r2SCAN+U run on BaLaBiMnO6 in P-1 finished: net moment = 0.00 μB per atom
r2SCAN run on Hf4NiIr3 in Amm2, wavelength: 633, thickness: 10 finished: least plasma energy over polarisations = 1.44 eV, reflectance at 633 nm = 53 %, plasmonic quality −ε1/ε2 at 633 nm = 0.00, lightness L* = 76, redness a* = 2, yellowness b* = 4
r2SCAN+D4 run on PtCOCl2 in P-1 finished: net moment = 0.00 μB per atom
PBEsol+DMFT on the frontier bands at 600 K, paramagnetic run on Li2NiF5 in C2/m, #12, kelvin: 600 finished: paramagnet's gap by DMFT on the frontier bands = 4.9 eV, paramagnet's lasting local moment along one axis by DMFT on the frontier bands = 2.7 μB, instantaneous local moment along one axis by DMFT on the frontier bands = 2.74 μB
r2SCAN run on ZrPd2Zn in Fm-3m, #225 finished: net moment = 0.00 μB per atom
r2SCAN+U run on CoFeO(AsO4) in C2/c finished: density = 4.72 g/cm³, energy above competing phases = 17 meV/atom
r2SCAN run on CsTaSe3 in P63mc, #186 finished: density = 5.77 g/cm³, energy above competing phases = 7 meV/atom
r2SCAN+U run on La2CoCrO6 in P-1 finished: density = 6.77 g/cm³
HSE06 run on RaSrHf2O6 in Pmma, #51 finished: theoretical least direct gap = 5.38 eV
r2SCAN+U run on CoMnTc2O6 in R3, #146 finished: energy of formation = -1.71 eV per atom
HSE06 run on Mg2TcO4 in Imma, #74 finished: volume = 11.0 Å³ per atom
r2SCAN+U run on Rb2NiPtF6 in P4/mmm, #123 finished: theoretical least direct gap = 1.76 eV
r2SCAN run on anti-Ruddlesden–Popper Ba4As2O finished: net moment = 0.00 μB per atom
derived from G₀W₀@HSE06 run on K4Ca2Sb2Te in I4/mmm, #139, start: HSE06 finished: widening of HSE06's gap by G0W0 = 0.65 eV
r2SCAN+rVV10 run on Rb2NiPdCl6 in Fm-3m, #225 finished: density = 3.93 g/cm³, energy above competing phases = 36 meV/atom, cohesive energy = 3.38 eV/atom
r2SCAN+U run on BiMnTeO6 in C2, #5 finished: density = 6.86 g/cm³, energy above competing phases = -23 meV/atom